First-principles data

At the PBEsol+DMFT level, arsenopyrite-type AsFeTe shows a calculated E_g of 0.5 eV.

At the r²SCAN level, orthorhombic HfMo2N2 (hafnium molybdenum nitride) (space group Immm) shows a calculated E_g of 0.0 eV.

According to GGA-PBEsol, tetragonal Nb-Rh-Pt-Ag compound NbRhPtAg (space group I-4m2) has a calculated E_g of 0.0 eV.

At the HSE level, Rb2AuAgS2 (space group C2/m) shows a calculated E_g of 2.5 eV.

At the WC level, hexagonal AsCa3N (space group P63/mmc) (remark: doubtful: the result may owe much to the strain of another method's geometry) shows a calculated E_g of 0.5 eV.

According to WC, rhombohedral YScAs2 (yttrium scandium arsenide) (space group R-3m) has a calculated E_g of 0.0 eV.

At the TASK level, monoclinic Ga3P3S3Tl2 (space group Pm) shows a calculated E_g of 1.6 eV.

According to r2SCAN+D3(BJ), trigonal Cs2KNb2O8Y (space group P3m1) has a calculated E_g of 4.9 eV.

At the HSE level, tetragonal NiMgGe (nickel magnesium germanide) (space group P4/nmm) (at the lattice parameters of NiAlGe) shows a calculated E_g of 0.0 eV.

According to r2SCAN+rVV10, orthorhombic NbMoS4 (niobium molybdenum sulfide) (space group Amm2) has a calculated E_g of 0.0 eV.

At the LDA level, tetragonal Si2Y (under uniaxial strain of +3% in the [100] direction, other dimensions fixed) shows a calculated E_g of 0.0 eV. Experiment gives unstrained Si2Y (phase not stated) a band gap of 0 eV (metallic, no gap).

According to RS-DDH, monoclinic NaAlSe2 (sodium aluminum selenide) (space group C2) (ε_[010] = +1.2%, uniaxial) has a calculated E_g of 5.0 eV.